formula; symmetry; functional; computed minimum direct band gap [eV]; mass density [g/cc]; energy relative to the most stable decomposition products [meV atom⁻¹]
gallium zirconium fluoride (GaZrF5); P4mm; HSE; 5.51; 2.98; 93